Within ωB97X-D3(BJ), the gas-phase abstraction Ru(chd)(CO)3 + F → Ru(cyclo[CH2CHCHCHCHCH])(CO)3 + HF (chd: 1,3-cyclohexadiene) is found to have a R_C–H (reacting bond in reactant 1) of 1.10 Å, a Mayer bond order of the reacting C-H bond in the first reactant of 0.94, a Hirshfeld atomic charge on ruthenium in reactant 1 of 0.28 e and a Hirshfeld partial charge on C at the reaction center of the first reactant of -0.08 e.